DFT results

MgAl2Te4 (I-4) was studied in G0W0@r²SCAN, before the exciton, where its calculated band gap by G0W0, before the exciton equals 3.55 eV.